ωB97M-V/SMD//B3LYP-D4 run on the aqueous cleavage of the Si-N bond of Si(NH2)2(OH)-N(SiH3)2 (a cluster model of silicon nitride) by HF2⁻ with NH4⁺, 3 further explicit waters, etchant at 1 mol/L, its parts already together, associative path (remark: this method missed its lab check) finished: G_rel of the product complex (25 °C, reference: infinitely separated reactants) = -58.7 kJ/mol
r²SCAN-D4/SMD//B3LYP-D4 run on SiF₂NH(SiH₂NH) ring (cluster model of silicon nitride) + F⁻ in water, cleavage of the Si-N bond of SiF₂-NH, associative attack at 1 molar etchant, with 3 more water molecules included explicitly (remark: this method missed its lab check) finished: G_rel of the product complex (25 °C, reference: infinitely separated reactants) = -124.1 kJ/mol
ωB97M-V/C-PCM//B3LYP-D4 run on the aqueous cleavage of the Zn-O bond of Zn(OH)(H2O)2-OGa(OH)2(H2O) (a cluster model of an oxide of In, Ga, Zn or Sn, such as IGZO or ITO) by acid hydrolysis with H3O⁺, 3 further explicit waters, etchant at 1 mol/L, hydrolysis (remark: this method missed its lab check; includes the metal's uptake of water; the metal may hold too few waters; forms with a further bridge, which can be much lower, were left out) finished: G_rel of the product complex (25 °C, reference: infinitely separated reactants) = -56.9 kJ/mol
LC-ωPBE-D3(BJ)/SMD//B3LYP-D4 run on attack of the HO₂⁻ anion on the Si-N bond of the silicon nitride model cluster Si(NHSiH₃)₂(NH₂)-NH₂ in aqueous solution, cleaving it with the O-O bond of the anion preserved, associative attack at 1 molar etchant, with 3 more water molecules included explicitly (remark: this method missed its lab check) finished: G_rel of the product complex (25 °C, reference: infinitely separated reactants) = -38.0 kJ/mol
ωB97M-V/C-PCM//B3LYP-D4 run on aqueous cleavage of the Si-As bond of SiF3-AsH2 (a cluster model of arsenic-doped silicon) by HF, associative attack at 1 molar etchant, with 3 more water molecules included explicitly (remark: this method missed its lab check; a structure keeps a stray imaginary mode) finished: G_rel of the product complex (25 °C, reference: infinitely separated reactants) = -67.1 kJ/mol
ωB97M-V/C-PCM//B3LYP-D4 run on Mo-O bond breaking by HF₂⁻(aq) in MoO₃ modeled as a MoO₂(OH)-OMoO₂OH cluster, 1 M etchant, 3 more waters treated explicitly, bond from the metal to the incoming group forms first (remark: this method missed its lab check; includes the metal's uptake of water; the metal may hold too few waters; forms with a further bridge, which can be much lower, were left out) finished: G_rel of the product complex (25 °C, reference: infinitely separated reactants) = -66.8 kJ/mol
ωB97M-V/SMD//B3LYP-D4 run on Ge–Si bond oxidation by aqueous H₂O₂/HF in the Ge(SiH₃)₂(OH)-SiH₃ cluster model of SiGe, +3 explicit H2O, [preassociated etchant] = 1 M, stepwise oxidation (remark: this method missed its lab check) finished: G_rel of the product complex (25 °C, reference: infinitely separated reactants) = -430.6 kJ/mol
PBE0-D3(BJ)/SMD//B3LYP-D4 run on reaction of HCl with Ge(OH)–OGeOH (model compound for GeO) that cleaves the Ge–O linkage in aqueous solution, microsolvated by 3 additional H2O, c(preassociated etchant) = 1 mol/L, associative path (remark: this method missed its lab check) finished: G_rel of the product complex (25 °C, reference: infinitely separated reactants) = -34.8 kJ/mol
r²SCAN-D4/SMD//B3LYP-D4 run on Si–Si bond scission in SiH₃-SiH₃ (Si cluster model) by aqueous OH⁻, 1 explicit waters beyond the reactants, c(etchant) = 1 mol/L, associative (remark: this method missed its lab check; with so few waters the separated reactants lie too high, so the etchant seems too reactive) finished: G_rel of the product complex (25 °C, reference: infinitely separated reactants) = -84.0 kJ/mol
r²SCAN-D4/SMD//B3LYP-D4 run on cleavage of Si-O in Si(OH)₃-OB(OH)₂ (cluster model for borosilicate glass) by HF alongside H₃PO₄, in water, microsolvated by 3 additional H2O, c(preassociated etchant) = 1 mol/L, associative path (remark: this method missed its lab check) finished: G_rel of the product complex (25 °C, reference: infinitely separated reactants) = -13.4 kJ/mol
PBE0-D3(BJ)/SMD//B3LYP-D4 run on In(OH)₂(H₂O)–PH₂ + H2O (aqueous In–P cleavage, InP cluster model), microsolvated by 2 additional waters, hydrolysis in pure water (remark: this method missed its lab check; includes the metal's uptake of water; the metal may hold too few waters) finished: G_rel of the product complex (25 °C, reference: infinitely separated reactants) = 38.5 kJ/mol
ωB97M-V/SMD//B3LYP-D4 run on HF-induced Si–C bond rupture in Si(CH₂SiH₃)F₂-CH₂SiH₃ (a molecular model of SiC or SiCO) in aqueous media, associative attack at 1 molar etchant, with 3 more water molecules included explicitly (remark: this method missed its lab check) finished: G_rel of the product complex (25 °C, reference: infinitely separated reactants) = -61.3 kJ/mol